Calculated properties

compound  symmetry  case  theory  remark  result
monolayer MoS2, with one top S in 16 missing  -  etch step Cl2(g) → Cl (held as an anion, near the surface but with no covalent bond to it) + Cl (on 3 Mo) (Cl2 breaking its Cl-Cl bond), periodic slab with a lateral area of 1.40 nm²  r2SCAN+rVV10  not checked against measurements; no saddle was found  forward barrier from the starting geometry of the path 0.00 eV
otherwise H-terminated 4H-SiC(0001)  -  reaction H(g) + CH3* → CH4(g) (abstraction by a radical) at a surface Si atom, neighbouring Si site occupied by H, cell area 0.98 nm²  transition-state theory on HSE06-D3(BJ)//r2SCAN+rVV10 with a ωB97M-V cluster correction  r2SCAN+rVV10 missed its lab check on barriers  log10 r (r in s⁻¹ per free site), from the gas phase at 1 Torr and 1100 °C 1.4; log10 r (r in s⁻¹ per free site), from the gas phase at 1 Torr and 1350 °C 2.1; log10 r (r in s⁻¹ per free site), from the gas phase at 1 Torr and 1600 °C 2.7
the aqueous equilibrium [GeCl2(OH)2(H2O)] + Cl⁻ + H⁺ ⇌ [GeCl3(OH)] + 2 H2O  -  -  LC-ωPBE-D3(BJ)/SMD//B3LYP-D4 with no outer waters and a literature proton hydration energy  not checked against measurements, and ωB97M-V/SMD's mean absolute error on binding constants is 8.1 log units  common logarithm of the reaction equilibrium constant at 25 °C 8.4
the reaction AlH(Me-amd)* → AlH* + Me-amd* on Al-terminated RuAl(100)  -  Me-amd: N,N'-dimethylacetamidinate  optB88-vdW//rev-vdW-DF2  this method puts whole depositions too far uphill  reaction energy with each species adsorbed separately -0.09 eV
amorphous HfO2 with 6.7×10¹⁴ OH/cm²  -  reaction PH3 → PH2* + H* (with the H going to the surface's O), lateral cell area: 1.19 nm²  r2SCAN+rVV10  this method missed its lab check on barriers; one patch of a glass that a learned potential made; other bonds change too  activation energy Ea referenced to the adsorbed state 0.82 eV; apparent barrier (transition state vs. separated reactants) 0.24 eV
Al at an Cu site in a-Cu50Ta50  -  sample mean, one value per site  r2SCAN meta-GGA  not checked against measurements; a learned potential made the glass; only 2 sites gave a value  E_f of the substitutional defect relative to bulk Al and bulk Cu -0.66 eV
F⁻-induced rupture of the Si–Si bond in the model silicon cluster Si(SiH3)F2-SiH3 in water with NH4⁺ present  -  explicit solvation by 3 extra waters, 1 molar etchant in preassociated form, associative channel  PBE0-D3(BJ)/SMD//B3LYP-D4  this method missed its lab check; no saddle was found, so a constrained structure stands in for it  first transition-state free energy referenced to the reactants at infinite separation (silicon–fluorine bond formation, 25 °C) 29.5 kJ/mol
melt-quenched amorphous InGaZnO4 (quench rate 270 K/ps)  -  O atom (neighbours Ga at 1.86 Å (which has 5 O), Zn at 1.94 Å (4 O), In at 2.13 Å (5 O); 2.62 Å from the defect) at an O vacancy (charge 0; the missing O was bonded to 2 Ga and 1 Zn; nearest metals Zn at 1.6 Å, Ga at 1.8 Å, Ga at 1.8 Å, Zn at 3.2 Å and In at 3.4 Å), 1 eV broadening, energies calibrated against the measured ZnO peak  r2SCAN with half a core hole  not checked against measurements; a learned potential made the glass  O K-edge XANES peak height (absolute cross section, peak 1 of 4) 0.43 Mb; O K-edge XAS peak cross-section (peak 2 of 4) 1.22 Mb; photoabsorption cross-section σ at the 3rd of 4 O K-edge peaks 0.69 Mb; maximum cross-section of the 4th of 4 peaks in the O K-edge absorption spectrum 0.46 Mb
elementary step W(CH3C(CH2)(CH3)N)(ads) → W(ads) + CH3C(CH2)(CH3)N(ads) on the W(110) surface  -  -  RPBE//rev-vdW-DF2  this method puts whole depositions too far uphill  reaction energy with each species adsorbed separately -0.25 eV
the reaction RhF* → Rh* + F* on Al/Rh-terminated RhAl(110)  -  -  harmonic transition-state theory on optB88-vdW//rev-vdW-DF2  the same calculation in rev-vdW-DF2 missed its lab check on barriers  lg(k_fwd/s⁻¹) at 200 °C 8.6; lg(k_fwd/s⁻¹) at 300 °C 9.3; lg(k_fwd/s⁻¹) at 400 °C 9.8; log10 kb (s⁻¹ per site, unit coverages) at 300 °C 3.5
cyclic adsorbate CH2CH2CH2CHCH on the silicon-terminated (011) facet of RhSi (MnP-type phase, lattice constants b < a < c)  -  -  detailed balance with unit sticking on optB88-vdW//rev-vdW-DF2  the same calculation in rev-vdW-DF2 missed its lab check on binding energies  desorption rate constant at 200 °C, log10(k/s⁻¹) 6.5; desorption rate constant at 300 °C, log10(k/s⁻¹) 8.5; desorption rate constant at 400 °C, log10(k/s⁻¹) 9.9
MgO  Fm-3m  vacancy of Mg, charge +2, spin 2, about D4h symmetry, nucleus: O with 6 Mg at 2.06 to 2.14 Å, 2.95 Å from the atom with the most spin, mean of 8 alike  r2SCAN on HSE06 geometries  HSE06, which gave the structure, may spread the hole too far  ¹⁷O CQ -0.71 MHz; spin density integrated over the atom's Voronoi cell 0.037 electrons
initially bare Ni(100), after adsorbing 12.5 H per nm²  -  removal of one surface atom as Ni(g), 0.96 nm² cell  rev-vdW-DF2//r2SCAN+rVV10  not checked against measurements; an upper bound; its electronic state is in doubt  E_removal (easiest site found, any ligands from the surface) 5.50 eV
clean TiN(100) surface  -  MoCl5 adsorbed on a full inhibitor layer of 1,2,4-triazole (bound by triazole → C2H2N3* + ½ H2; 5.6 per nm²), less one molecule per cell,, lateral cell area: 1.78 nm²  r2SCAN+rVV10  -  minimum interatomic distance between Mo of the adsorbed molecule and N of the inhibitor layer 2.25 Å; Δz of the precursor's Mo from the undisturbed layer's top heavy atom, positive above it 1.9 Å; q_Bader of the adsorbed molecule -0.19 e
amorphous In-Ga-Zn oxide (In:Ga:Zn = 1:1:4)  -  O atom (neighbours Ga at 1.84 Å (which has 3 O), Zn at 1.96 Å (4 O), Zn at 1.97 Å (4 O), Zn at 2.16 Å (4 O); 2.79 Å from the defect) at an O vacancy (charge +1; the missing O was bonded to 2 Ga and 2 Zn; nearest metals Ga at 1.8 Å, Ga at 1.9 Å, Zn at 2.5 Å, Zn at 2.7 Å and Zn at 3.3 Å)  HSE06 on r2SCAN geometries  a learned potential made the glass; it may ionize in a larger cell; this form is never the stable one in HSE06  spin-up minus spin-down s-electron count in the atomic PAW sphere 0.007 electrons; p-projected spin density integrated over the atomic PAW sphere 0.048 electrons
amorphous Al2O3 film on amorphous Si3N4  -  model's 2 Al atoms bonded to six O in the amorphous Al2O3 in a stack  PBEsol on HSE06 geometries  atoms' shifts narrowly missed their lab check; one small model of the interface; the frozen core made Al's shifts 12% off in test molecules  mean initial-state Al 2p binding energy shift relative to the average in the amorphous Al2O3 interior 0.34 eV; minimum Al 2p binding-energy shift in the initial-state approximation, referenced to the mean line inside the amorphous Al2O3 layer 0.11 eV; max. initial-state Al 2p BE shift (vs. mean BE inside the a-Al2O3) 0.57 eV
RuCp2 adsorbed on Ru(10-11)  -  -  rev-vdW-DF2  this method missed its lab check on binding energies  harmonic Gibbs free energy of adsorption at 10 Pa and 200 °C -0.14 eV; harmonic Gibbs free energy of adsorption at 10 Pa and 300 °C 0.11 eV; harmonic Gibbs free energy of adsorption at 10 Pa and 400 °C 0.35 eV
SiCl2F2* → SiClF2* + Cl* on Co/Si-terminated CoSi(100)  -  -  r2SCAN+rVV10//rev-vdW-DF2  not checked against measurements; an adsorbed state has a lower form, perhaps behind a barrier; the slab's lower magnetic state isn't used  reaction energy with each species adsorbed separately -1.11 eV
an extra N atom in amorphous Ta4N5  -  in one cell, at the highest saddle of the easiest endless path, with nearby atoms Ta 1.87, Ta 1.93, Ta 2.06 Å away, without zero-point energy  PBEsol on rescaled r2SCAN geometries  not checked against measurements; the glass itself settled at a site, which makes this unsure; a most stable site has a host atom moved to another place, and a lower one may have been missed; an unconverged hop may be higher; exchange with the host's own atoms wasn't searched, and may be easier; for H in metallic glasses such barriers are mostly above the measured ones; a learned potential made the glass  Ea for diffusion 3.66 eV
the gas-phase dissociation BBr → B + Br  -  -  B2GP-PLYP-D3(BJ)//ωB97X-D3(BJ)  not checked against measurements  BDE at 0 K 4.27 eV
surface step TaCl5* + H* ⟶ TaCl4* + HCl* on TaSi2(10-12) terminated by Si  -  -  harmonic transition-state theory on rev-vdW-DF2  this method missed its lab check on barriers  log10 of the forward rate constant in site⁻¹ s⁻¹ at 200 °C and unit coverages -2.9; log10 of the forward rate constant in site⁻¹ s⁻¹ at 300 °C and unit coverages 0.0; log10 of the forward rate constant in site⁻¹ s⁻¹ at 400 °C and unit coverages 2.1; log10 kb (s⁻¹ per site, unit coverages) at 300 °C 6.7
the gas-phase dissociative ionization e⁻ + SeI2 → SeI + I⁺ + 2 e⁻  -  -  CCSD(T)//ωB97X-D3(BJ)  not checked against measurements  thermochemical onset at 0 K 11.71 eV
solid Zr(C5H4Me)2Cl2  -  molecular crystal, space group Pnma, 4 formula units per primitive cell, hypothetical packing copied from the Hf analogue  PBE0-D4//rev-vdW-DF2  the same calculation in rev-vdW-DF2 missed its lab check on differences between like compounds; melting and decomposition are ignored; this method overstates metal-organics' vapor pressures, on average over tenfold  log10 of the 25 °C saturation vapor pressure in Pa -1.3; log10 of the 100 °C saturation vapor pressure in Pa 2.3; log10 of the 150 °C saturation vapor pressure in Pa 3.9; log10 of the 200 °C saturation vapor pressure in Pa 5.2; T_sub at a vapor pressure of 1 Torr 369 K
tetragonal polymorph of Hf0.5Zr0.5O2 (P42/nmc) with titanium replacing 6.25% of the host cations  -  Hf15Zr15Ti2O64 SQS supercell, one configuration, matched to the polar phase's (111) plane at +1% biaxial strain, own lowest-energy orientation  DFT-LDA  not checked against measurements  computed bandgap energy (counting any defect levels) 3.34 eV
the gas-phase ion-pair formation e⁻ + IrO2(OH) → IrO2⁺ + OH⁻ + e⁻  -  -  PBE0-D3(BJ)//ωB97X-D3(BJ)  not checked against measurements  thermochemical onset at 0 K 12.53 eV
isolated Si⁰–Tc⁰ atom pair  -  lowest-lying state found, rV(r)/(Z_1Z_2) in atomic units  scalar-relativistic r2SCAN  not checked against measurements  screening function at an interatomic distance of 0.2 Å 0.252; screening function at an interatomic distance of 0.25 Å 0.193; screening function at an interatomic distance of 0.3 Å 0.152; screening function at an interatomic distance of 0.35 Å 0.123; screening function at an interatomic distance of 0.4 Å 0.101; screening function at an interatomic distance of 0.45 Å 0.0814
clean silicon (001) surface with a 2×1 reconstruction  -  reaction SiHCl3(g) → SiHCl2* + Cl* (dissociative adsorption; the two halves go to the two atoms of one dimer) at whichever two nearby dimer atoms give the lowest path (bare Si and bare Si), 2.36 nm² slab cell  RPBE//r2SCAN+rVV10  r2SCAN+rVV10 missed its lab check on barriers; a barrierless path may exist  Ea (relative to the adsorbed state) 0.24 eV; apparent activation energy (TS relative to the separated reactants) 0.40 eV; reverse reaction barrier 1.92 eV; effective energy barrier (largest climb from any state to any later state on the path) 0.40 eV
platinum-electrode stack, Pt(111)/a-Al2O3/Pt(111), with one oxygen vacancy  -  site in the amorphous Al2O3 film with 3 Al bonds, 3.2 Å from the electrode's outermost plane at interface 1, 9.9×10¹³ cm⁻²  LAK  one site in one model; the defect moves or rebonds away from this site; run without spin  Bader electron transfer from the defect to the electrode 1.29
a shorted capacitor of polar (Pca21) HfO2 (001) between CoAl(110) electrodes  -  8 cation planes thick, CsCl-type CoAl strained to fit the film, abrupt single-domain model, polarization counted from cubic fluorite, at the interface that the polarization points toward  r2SCAN+rVV10  not checked against measurements; the electrode is strained by up to 7.3%; the film reconstructed here  vertical distance between the outermost film cations and the electrode's surface plane 2.43 Å; buckling of the interfacial electrode plane 0.99 Å; net charge of the nearer electrode half by Bader partitioning, normalised to interface area -1.14 e/nm²; average Bader charge of the film's outermost O atoms -1.32 e; greatest out-of-plane protrusion of the film's O atoms past its interfacial cation layer 0.51 Å
HfV2H4  I41/a  DFT-r2SCAN optimised crystal structure  r2SCAN + Boltzmann transport with a constant relaxation time  this method missed its lab check on Hall coefficients for a constant mean free path  ordinary RH (B ∥ a, B → 0, 295 K) 0.167 ×10⁻¹⁰ m³/C; 295 K low-field ordinary Hall coefficient (B along c, electrons negative, holes positive) -0.773 ×10⁻¹⁰ m³/C; 295 K ordinary Hall coeff. (low field, avg. over directions, − for electrons, + for holes) -0.146 ×10⁻¹⁰ m³/C
AlN(10-10) with one NH2 on each surface Al atom and one H on each surface N atom  -  Br atom (in AlBr2; bonded to Al; accepting 3 H bonds from N; one of 2 alike) of the adsorbed product of the step N-H* + AlBr3 → N-AlBr2* + HBr, adsorbed at a surface density of 1.08 × 10¹⁴ per cm²  PBEsol ΔSCF on r2SCAN+rVV10 geometries  its lab check passed, but had no case like this; the product may have lower forms  Br 3d5/2 core ionization energy (relative to the vacuum level of the surface with no adsorbate, calibrated using one experimental peak) 73.27 eV
Cr(CO)6/CoSi2(111), clean surface, Si-Co-Si trilayer termination  -  intact molecule, surface coverage 0.91 nm^-2  vdW-DF2  not checked against measurements  adsorption energy E_ads (negative = exothermic) -0.37 eV